{"formula": "F migration toward the Sc-terminated (010) face of ScSi from below", "case": "axes c < a < b, 1.7 F atoms/nm², from the most stable site within 2.15 Å below the surface to the most stable surface site", "xc": "r2SCAN+rVV10 + harmonic transition-state theory on rescaled rev-vdW-DF2 geometries and vibrations", "remark": "not checked against measurements; run without spin, though it may be magnetic; metastable, as a structure with a displaced host atom lies lower; a lower minimum on the inner side makes the barrier from there higher; the saddle leads to a state with a displaced host atom", "log₁₀ rate constant (s⁻¹) at 200 °C": 10.0, "log₁₀ rate constant (s⁻¹) at 300 °C": 10.5, "log₁₀ rate constant (s⁻¹) at 400 °C": 10.8}